{"formula": "ionization equilibrium [Ni(C2H5O7P2)(H2O)4]⁻ ⇌ H⁺ + [Ni(C2H4O7P2)(H2O)4]²⁻ in water", "case": "ligand, in any protonation state: 1-hydroxyethane-1,1-diphosphonate", "xc": "r2SCAN-D4/SMD//B3LYP-D4 with 12 explicit outer waters", "remark": "the same calculation in ωB97M-V/SMD missed its lab check; the method's mean absolute error on like measurements is 2.6 log units", "pKa at 25 °C": 8.2}
{"formula": "the aqueous equilibrium [As(OH)3] ⇌ [AsO(OH)2]⁻ + H⁺", "xc": "PBE0-D3(BJ)/SMD//B3LYP-D4 with no outer waters and a literature proton hydration energy", "remark": "the same calculation in ωB97M-V/SMD missed its lab check; the method's mean absolute error on like measurements is 4.1 log units", "pKa at 25 °C": 15.5}
{"formula": "C4H7NO4(aq) ⇌ H⁺(aq) + C4H6NO4⁻(aq)", "case": "ligand, in any protonation state: L-aspartate", "xc": "PBE0-D3(BJ)/SMD//B3LYP-D4 with 12 explicit outer waters", "remark": "the method's mean absolute error on like measurements is 1.6 log units", "pKa at 25 °C": 3.4}
{"formula": "ionization equilibrium [WO(O2)2(OH)(H2O)]⁻ ⇌ H⁺ + [WO(O2)2(OH)2]²⁻ in water", "case": "ligand, in any protonation state: peroxide", "xc": "PBE0-D3(BJ)/SMD//B3LYP-D4 with 12 explicit outer waters", "remark": "the same calculation in ωB97M-V/SMD missed its lab check; the method's mean absolute error on like measurements is 2.2 log units", "pKa at 25 °C": 8.9}
{"formula": "C5H9NO2(aq) ⇌ H⁺(aq) + C5H8NO2⁻(aq)", "case": "ligand, in any protonation state: L-prolinate", "xc": "ωB97M-V/C-PCM//B3LYP-D4 with no outer waters and a literature proton hydration energy", "remark": "the same calculation in ωB97M-V/SMD missed its lab check", "pKa at 25 °C": 12.5}
{"formula": "C2H6O2(aq) ⇌ H⁺(aq) + C2H5O2⁻(aq)", "case": "ligand, in any protonation state: ethylene glycol", "xc": "PBE0-D3(BJ)/SMD//B3LYP-D4 with no outer waters and a literature proton hydration energy", "remark": "the same calculation in ωB97M-V/SMD missed its lab check; the method's mean absolute error on like measurements is 3.8 log units", "pKa at 25 °C": 24.5}
{"formula": "C5H2F6O2(aq) ⇌ H⁺(aq) + C5HF6O2⁻(aq)", "case": "ligand, in any protonation state: hexafluoroacetylacetonate", "xc": "ωB97M-V/SMD//B3LYP-D4 with no outer waters and a literature proton hydration energy", "remark": "this method missed its lab check; the method's mean absolute error on like measurements is 3.0 log units", "pKa at 25 °C": -0.6, "standard Gibbs energy of reaction at 25 °C [kJ/mol]": -3.6}
{"formula": "the aqueous equilibrium [Ru(NH3)2(H2O)4]²⁺ ⇌ [Ru(NH3)2(OH)(H2O)3]⁺ + H⁺", "xc": "PBE0-D3(BJ)/SMD//B3LYP-D4 with no outer waters and a literature proton hydration energy", "remark": "the same calculation in ωB97M-V/SMD missed its lab check; the method's mean absolute error on like measurements is 4.1 log units", "pKa at 25 °C": 12.8}
{"formula": "loss of H⁺ and H2O from [RuO2(H2O)4]²⁺ to give [RuO2(OH)(H2O)2]⁺ in aqueous solution", "xc": "ωB97M-V/SMD//B3LYP-D4 with no outer waters and a literature proton hydration energy", "remark": "this method missed its lab check; the method's mean absolute error on like measurements is 4.1 log units; a closed shell was kept, though an open one is lower", "pKa at 25 °C": -13.0, "standard Gibbs energy of reaction at 25 °C [kJ/mol]": -74.2}
{"formula": "ionization equilibrium [WO2(O2)(OH)]⁻ ⇌ H⁺ + [WO3(O2)]²⁻ in water", "case": "ligand, in any protonation state: peroxide", "xc": "ωB97M-V/SMD//B3LYP-D4 with no outer waters and a literature proton hydration energy", "remark": "this method missed its lab check; the method's mean absolute error on like measurements is 4.1 log units", "pKa at 25 °C": 10.0, "standard Gibbs energy of reaction at 25 °C [kJ/mol]": 57.3}
{"formula": "ionization equilibrium [CrF4(H2O)2]⁻ ⇌ H⁺ + [CrF4(OH)(H2O)]²⁻ in water", "xc": "r2SCAN-D4/SMD//B3LYP-D4 with no outer waters and a literature proton hydration energy", "remark": "the same calculation in ωB97M-V/SMD missed its lab check; the method's mean absolute error on like measurements is 4.0 log units", "pKa at 25 °C": 13.6}
{"formula": "aqueous-phase conversion of [Y(OH)2(H2O)5]⁺ to [Y(OH)3(H2O)4] with release of H⁺", "xc": "ωB97M-V/SMD//B3LYP-D4 with 12 explicit outer waters", "remark": "this method missed its lab check; the method's mean absolute error on like measurements is 1.6 log units", "pKa at 25 °C": 10.6, "standard Gibbs energy of reaction at 25 °C [kJ/mol]": 60.6}
{"formula": "the aqueous equilibrium [Ce(C5H7O2)(H2O)7]²⁺ ⇌ [Ce(C5H7O2)(OH)(H2O)5]⁺ + H2O + H⁺", "case": "ligand, in any protonation state: acetylacetonate", "xc": "r2SCAN-D4/SMD//B3LYP-D4 with no outer waters and a literature proton hydration energy", "remark": "the same calculation in ωB97M-V/SMD missed its lab check; the method's mean absolute error on like measurements is 4.0 log units; Ce's f orbital was held fixed, which can move it by several kJ/mol", "pKa at 25 °C": 11.5}
{"formula": "the aqueous equilibrium [Ni(C6H4O2)(H2O)4] ⇌ [Ni(C6H4O2)(OH)(H2O)3]⁻ + H⁺", "case": "ligand, in any protonation state: catecholate", "xc": "r2SCAN-D4/SMD//B3LYP-D4 with 12 explicit outer waters", "remark": "the same calculation in ωB97M-V/SMD missed its lab check; the method's mean absolute error on like measurements is 2.6 log units", "pKa at 25 °C": 9.9}
{"formula": "[MoO(OH)2(H2O)3]⁺ = [MoO(OH)3(H2O)] + H2O + H⁺ (aqueous)", "xc": "ωB97M-V/SMD//B3LYP-D4 with no outer waters and a literature proton hydration energy", "remark": "this method missed its lab check; the method's mean absolute error on like measurements is 4.1 log units", "pKa at 25 °C": -3.5, "standard Gibbs energy of reaction at 25 °C [kJ/mol]": -20.3}
{"formula": "aqueous equilibrium [VO3(OH)]²⁻ ⇌ [VO4]³⁻ + H⁺", "xc": "r2SCAN-D4/SMD//B3LYP-D4 with 12 explicit outer waters", "remark": "the same calculation in ωB97M-V/SMD missed its lab check; the method's mean absolute error on like measurements is 2.6 log units", "pKa at 25 °C": 11.1}
{"formula": "aqueous equilibrium [Fe(C2H7O7P2)(H2O)4]²⁺ + H2O ⇌ [Fe(C2H6O7P2)(H2O)5]⁺ + H⁺", "case": "ligand, in any protonation state: 1-hydroxyethane-1,1-diphosphonate", "xc": "PBE0-D3(BJ)/SMD//B3LYP-D4 with 12 explicit outer waters", "remark": "the same calculation in ωB97M-V/SMD missed its lab check; the method's mean absolute error on like measurements is 2.2 log units", "pKa at 25 °C": 1.8}
{"formula": "the aqueous equilibrium [Cu(C2H3O2)(H2O)5]⁺ ⇌ [Cu(C2H3O2)(OH)(H2O)3] + H2O + H⁺", "case": "ligand, in any protonation state: acetate", "xc": "PBE0-D3(BJ)/SMD//B3LYP-D4 with 12 explicit outer waters", "remark": "the same calculation in ωB97M-V/SMD missed its lab check; the method's mean absolute error on like measurements is 2.2 log units", "pKa at 25 °C": 5.0}
{"formula": "ionization equilibrium [RuO3(OH)(H2O)]⁻ ⇌ H⁺ + [RuO3(OH)2]²⁻ in water", "xc": "ωB97M-V/C-PCM//B3LYP-D4 with no outer waters and a literature proton hydration energy", "remark": "the same calculation in ωB97M-V/SMD missed its lab check", "pKa at 25 °C": 14.0}
{"formula": "the aqueous equilibrium [Ru(C2H5O7P2)(H2O)4] ⇌ [Ru(C2H5O7P2)(OH)(H2O)3]⁻ + H⁺", "case": "ligand, in any protonation state: 1-hydroxyethane-1,1-diphosphonate", "xc": "ωB97M-V/SMD//B3LYP-D4 with no outer waters and a literature proton hydration energy", "remark": "this method missed its lab check; the method's mean absolute error on like measurements is 4.1 log units", "pKa at 25 °C": 1.4, "standard Gibbs energy of reaction at 25 °C [kJ/mol]": 8.0}
{"formula": "ionization equilibrium [MoO3(OH)]⁻ ⇌ H⁺ + [MoO4]²⁻ in water", "xc": "ωB97M-V/SMD//B3LYP-D4 with no outer waters and a literature proton hydration energy", "remark": "this method missed its lab check; the method's mean absolute error on like measurements is 4.1 log units", "pKa at 25 °C": 9.2, "standard Gibbs energy of reaction at 25 °C [kJ/mol]": 52.4}
{"formula": "dissociation of aqueous [Al(C2H5O7P2)(H2O)4] into H⁺ and [Al(C2H4O7P2)(H2O)4]⁻", "case": "ligand, in any protonation state: 1-hydroxyethane-1,1-diphosphonate", "xc": "PBE0-D3(BJ)/SMD//B3LYP-D4 with 12 explicit outer waters", "remark": "the same calculation in ωB97M-V/SMD missed its lab check; the method's mean absolute error on like measurements is 2.2 log units", "pKa at 25 °C": 3.7}
{"formula": "the aqueous equilibrium [Cu(OH)3(H2O)] ⇌ [Cu(OH)4]⁻ + H⁺", "xc": "PBE0-D3(BJ)/SMD//B3LYP-D4 with 12 explicit outer waters", "remark": "the same calculation in ωB97M-V/SMD missed its lab check; the method's mean absolute error on like measurements is 2.2 log units", "pKa at 25 °C": 4.2}
{"formula": "aqueous-phase conversion of [VO2(H3PO4)(H2O)3]⁺ to [VO2(H2PO4)(H2O)3] with release of H⁺", "case": "ligand, in any protonation state: phosphate", "xc": "ωB97M-V/SMD//B3LYP-D4 with 12 explicit outer waters plus a DLPNO-CCSD(T) correction found without them", "remark": "the same calculation in ωB97M-V/SMD missed its lab check; the method's mean absolute error on like measurements is 1.9 log units; a species often fell apart among outer waters", "pKa at 25 °C": -2.9}